LaAl2C2 (P-3m1), (10-11) surface, 5.5 Å film / MACE-MPA-0 (machine-learned potential) / specific surface energy 0.91 J/m^2
Ag5 Pd2 (001) surface (C2/c), 11.0 Å thick film / r²SCAN / specific surface energy 1.32 J/m^2
Cu2InAlSe4 (I-42m), (100) surface, 11.3 Å film / vdW-DF2 (remark: doubtful: it includes the strain energy of another functional's geometry) / specific surface energy 0.49 J/m^2
B4 Re1 U1 (010) surface (Cmmm), 9.3 Å thick film / LDA+SOC (remark: doubtful: it includes the strain energy of another functional's geometry) / specific surface energy 3.21 J/m^2
Ga3 Ge2 Ru1 Y3 (10-10) surface (P-62m), 11.9 Å thick film / PBEsol / specific surface energy 1.34 J/m^2
Ca2 Ge3 Pd6 (10-10) surface (P-62m), 12.6 Å thick film / r²SCAN / specific surface energy 1.04 J/m^2
Co4Ga3Al (P4/mmm), (110) surface, 6.0 Å film / HISS (remark: doubtful: it includes the strain energy of another functional's geometry) / specific surface energy 2.11 J/m^2
Bi1 Sn4 Te5 (110) surface (I4/m), 7.0 Å thick film / BEEF-vdW (remark: doubtful: it includes the strain energy of another functional's geometry) / specific surface energy 0.27 J/m^2
Fe1 La1 Si2 (001) surface (Cmcm), 4.0 Å thick film / MACE-MPA-0 (machine-learned potential) / specific surface energy 1.34 J/m^2
N2 Ti1 Zr2 (010) surface (C2/m), 6.9 Å thick film / PET-OMAD-S (machine-learned potential) / specific surface energy 1.61 J/m^2
Cd6SSe5 (P31m), (10-10) surface, 6.4 Å film / PBEsol / specific surface energy 0.34 J/m^2
Ag1 Pd1 Sn4 (101) surface (P4/mmm), 7.6 Å thick film / PET-MAD-S 1.6 (machine-learned potential) / specific surface energy 0.56 J/m^2
Ga2BN3 (Imm2), (100) surface, 7.4 Å film / PBEsol / specific surface energy 1.59 J/m^2
Cd2 Eu1 Sb2 (0001) surface (P-3m1), 14.9 Å thick film / MS-B86bl (remark: doubtful: it includes the strain energy of another functional's geometry) / specific surface energy 0.33 J/m^2
RhZn2Al6 (P-62m), (10-10) surface, 12.3 Å film / HSE03 (remark: doubtful: it includes the strain energy of another functional's geometry) / specific surface energy 0.85 J/m^2
Bi1 La1 O2 Te1 (100) surface (I4mm), 4.0 Å thick film / r2SCAN+D4 / specific surface energy 0.73 J/m^2